ordered Cs0.5Rb0.5PbF3 (Pm); HSE06 (remark: doubtful); mean electron effective mass 0.99 electron masses
Ga4AlAs2N3 (P1); HSE06; mean electron effective mass 0.13 electron masses